α-cristobalite SiO$_2$(101) slab with single (Q3) silanols at a coverage of 4.9 nm⁻², C atom (in C9H17HfN2; bonded to H, 2 C and Hf; one of 5 alike) of the adsorbed product of the step O-H* + HfCp(NMe2)3 → O-Hf(C5H5)(NMe2)2* + HNMe2, at a coverage of 0.61/nm²
functional: HSE06 ΔSCF on r²SCAN+rVV10 geometries
remark: not checked against measurements; the product may have lower forms
ΔE$_B$(C 1s) vs. C bonded to H, 2 C and Hf in HfCp(NMe2)3(g): 0.33 eV